Simulation summary

Crystal	Space group	Case	Method	Remark	Result
ordered Sn₀.₇₅Ge₀.₂₅C	No. 8	-	PBEsol	doubtful: it relaxed to a cell whose proportions differ from the given one's by over 8%	atomic volume 20.8 Å³/atom
Mg₂Pb₅S₅Se₂	No. 8	Cl_S defect (site 5 of 5), sublattice concentration 1/15	PBEsol	-	ΔE_sub -0.32 eV
ZnPS3	-	neutral P vacancy in a sheet, 30-atom cell	HISS	-	computed ε(lowest unoccupied) − ε(highest occupied) 1.585 eV; net spin magnetic moment per cell 1 μB; highest spin magnetic moment among all atomic sites 0.192 μB
MgSc₂Se₄	No. 111	-	PBEsol	-	atomic volume 28.3 Å³/atom
tetragonal PbTiO3	P4mm	Sb substituting for Ti, 1 in 8	PBEsol+U	doubtful	net spin magnetic moment per cell 0.002 μB; highest spin magnetic moment among all atomic sites 0.001 μB
LuSbI₆	No. 5	Se_I defect (site 3 of 3), sublattice concentration 1/24	DD-r2SCANH	-	computed largest gap near E_F 2.243 eV; net spin magnetic moment per cell 1 μB; highest spin magnetic moment among all atomic sites 0.501 μB
ZrTi2Mo	P4/mmm	W substituting for Ti, 1 in 16	r²SCAN	-	ΔE_sub 0.00 eV
RhNi3	Pm-3m	(111) surface, 6.2 Å film	r²SCAN	-	vacuum work function 4.86 eV
Sb4AsTe7	P-3m1	-	HSE06+D3(BJ)	-	density of states N(E) averaged over approximately E_F ± 0.4 eV 0.324 states/eV per atom
Sr4CaS5	I4/mmm	(100) surface, 4.2 Å film	HSE06	-	electron affinity χ 1.73 eV
La₂Ru₅Si₄	No. 69	Au_Ru defect (site 2 of 3), with 20% gold	LDA	-	density of states N(E) averaged over approximately E_F ± 0.4 eV 0.508 states/eV per atom
WC-type HfS	No. 187	(11-20)-oriented surface, film 11.7 angstroms in thickness	PBEsol	-	vacuum work function 3.72 eV
CdZn2S3	P31m	(10-10) surface, 5.8 Å film	PET-OMAD-S (machine-learned potential)	-	E_surf 0.44 J m⁻²
CsKAgSb	No. 40	-	PBEsol	doubtful	orientationally averaged effective hole mass (harmonic average) 2.737 m0
Ba₃PdSn₃	No. 2	V_Pd (q = 0) defect, 28 atoms per supercell	HSE06	-	density of states N(E) averaged over approximately E_F ± 0.4 eV 0.418 states/eV per atom
Y₅Zn₂Bi	No. 140	V_Zn (q = 0) defect, 32 atoms per supercell	HSE06	-	density of states N(E) averaged over approximately E_F ± 0.4 eV 0.658 states/eV per atom
FePd3Cu	Cmcm	(001) surface, 5.8 Å film	MACE-MPA-0 (machine-learned potential)	-	E_surf 1.58 J m⁻²
Sc6InN7	I4/mmm	O substituting for N (site 2 of 4), 7.14% O	HSE06	-	computed largest gap near E_F 0.734 eV; computed ε(lowest unoccupied) − ε(highest occupied) 0.000 eV
Cs₂PuO₂Cl₄	No. 12	(001)-oriented surface, film 17.7 angstroms in thickness	PBEsol	-	magnetic moment per atom 0.22 μB per atom
Ir₃PtAl₄	No. 123	V_Al (q = 0) defect (13-fold site), pure-element reservoirs, 32-atom supercell	PBEsol	-	formation enthalpy 2.47 eV
ordered Mg₂RhSn₀.₅Ge₀.₅	No. 187	(11-20)-oriented surface, film 6.6 angstroms in thickness	r²SCAN	-	mean nearest-neighbour distance 2.636 Å; slab thickness between the outermost nuclei 4.873 Å; shortest interatomic distance 2.354 Å
CaCuZnAl	No. 160	V_Cu (q = 0) defect, pure-element reservoirs, 32-atom supercell	PBEsol	-	formation enthalpy 0.86 eV
IrAl₃	No. 136	-	r2SCAN+D3(BJ)	-	atomic volume 16.9 Å³/atom
SrH₄O₂I₂	No. 12	-	SG4	-	computed largest gap near E_F 4.474 eV; computed ε(lowest unoccupied) − ε(highest occupied) 4.474 eV
ordered In₂BiSe₀.₂₅S₀.₇₅	No. 21	-	PBEsol	doubtful: the cell and its end members may not have kept one structure	E_mix (ref. In₂BiSe and In₂BiS, both I41/amd) 1.373 meV per atom
Rb₂PoBr₆	No. 87	Te_Br defect (3-fold site), sublattice concentration 1/24	HSE06	-	computed largest gap near E_F 1.518 eV; computed ε(lowest unoccupied) − ε(highest occupied) 1.518 eV; net spin magnetic moment per cell 1 μB; highest spin magnetic moment among all atomic sites 0.594 μB
YFe₆Si₆	No. 191	(10-11)-oriented surface, film 11.1 angstroms in thickness	PET-OMat-S (machine-learned potential)	-	E_surf 1.86 J m⁻²
ordered Cd₀.₂Zn₀.₈Se₀.₈Te₀.₂	No. 5	-	PBEsol0	-	computed band-gap energy 2.07 eV
V₄WRu	No. 65	(100)-oriented surface, film 4.2 angstroms in thickness	TM	-	vacuum work function 4.68 eV
AgMnSe₂	No. 164	(10-10)-oriented surface, film 9.8 angstroms in thickness	HSE06	-	magnetic moment per atom 1.00 μB per atom
1T-NbS₂	-	Ru_Nb defect, sublattice concentration 1/9	rVV10	-	density of states N(E) averaged over approximately E_F ± 0.4 eV 0.431 states/eV per atom
Pt₂AuCu	No. 194	(11-20)-oriented surface, film 6.9 angstroms in thickness	HSEsol	doubtful: it includes the strain energy of another functional's geometry	E_surf 1.89 J m⁻²